1. IrNi2Pd (Pmmm): r2SCAN calculated Eg (with SOC) 0.00 eV
2. Ni7Sc6Zn16 (Fm-3m): r2SCAN Im ε_inter at ħω = 3 eV 9.7, Im ε_inter at ħω = 5 eV 8.9
3. InPdSc4Zn2 (R-3m): r2SCAN electric field gradient (EFG) Vzz at palladium nuclei 4.79 ×10²¹ V/m², ηQ(Pd) 0.00, Pd quadrupolar coupling constant CQ (absolute value) 76.4 MHz, highest zero-field quadrupole resonance frequency of the Pd nuclei 22.9 MHz, electric field gradient (EFG) Vzz at zinc nuclei 0.58 ×10²¹ V/m², ηQ(Zn) 0.00
4. F2HgIRb (P21/m): r2SCAN+rVV10 nearest-neighbour Hg–F distance 2.13 Å, nearest-neighbour Hg–I distance 2.63 Å, nearest-neighbour Rb–F distance 2.65 Å
5. As3FSr5 (I4/mcm): r2SCAN+rVV10 calculated minimum direct band gap 1.27 eV
6. Al8La3Pd3 (Immm): r2SCAN DOS at EF 0.39 per eV per atom
7. C10H18N2O7Zn (P-1): r2SCAN+rVV10 in-plane effective electron mass m*e,∥ 11 m_0, electron density-of-states effective mass 5.3 m_0, NC (300 K) 3.1e+20 per cm³, E_CB2 − E_CB1 0.02 eV, effective mass (holes) 13 m_0, in-plane effective mass of holes 12 m_0
8. S4V5 (I4/m): HSE06 smallest eigenvalue of the electron effective-mass tensor 0.44 m_0, conduction-band effective mass along the heaviest axis 11 m_0, electron density-of-states effective mass 6.0 m_0, NC (300 K) 3.7e+20 per cm³, effective mass (holes) 4.1 m_0, smallest eigenvalue of the hole effective mass tensor 1.5 m_0